Calculated properties

* TiMoAl6 in C2/m, (010) surface, 9.5 Å film: rev-vdW-DF2 vacuum work function 4.63 eV
* Pb3Sn in P63/mmc, (0001) surface, 8.5 Å film: PBEsol vacuum work function 3.95 eV
* (010)-oriented Al1 Mo2 N4 W1 surface in Cm, d_slab = 7.7 Å: r2SCAN vacuum work function 4.04 eV
* (001)-oriented rocksalt HfN surface in Fm-3m, d_slab = 9.1 Å: PBE vacuum work function 2.28 eV [experimental value: HfN (Fm-3m): work function 3.7 eV]
* (11-20)-oriented Au1 In1 Sn1 surface in R-3m, d_slab = 7.0 Å: r²SCAN+SOC vacuum work function 4.37 eV
* As1 Cl1 Ta1 in R3m, free-standing 2D crystal, N = 3 layers: r2SCAN (remark: doubtful) vacuum work function 5.16 eV
* Pb, thin (0001)-oriented layer, ≈12 Å thick, Pb → Ge substitution at the outermost Pb sites: PBEsol vacuum work function 4.75 eV
* (100)-oriented ordered Sn0.5Si0.5O2 surface in C2, d_slab = 5.0 Å: PBEsol vacuum work function 6.80 eV
* Sb2Se2Te, I substituting for Te in a sheet, under +1.5% of biaxial strain in its plane, 1 in 7: PBE (remark: doubtful) vacuum work function 3.97 eV
* IrNiSi2 in Pmn21, (100) surface, 3.5 Å film: LDA vacuum work function 4.79 eV
* I2 N2 Nb1 W1 in Cm, free-standing 2D crystal, 1 layer thick: LDA (remark: doubtful: the cells may differ in a second way, such as a distortion that only some of them made, so their differences needn't come from the stated change) vacuum work function 6.28 eV
* W3Ge2Si4 in Fmm2, (100) surface, 9.2 Å film: PBEsol vacuum work function 4.47 eV